Simulation summary

## Fe2Co3Ga (C2/m)
MACE-MPA-0 (machine-learned potential) results
volume: 11.8 Å³/atom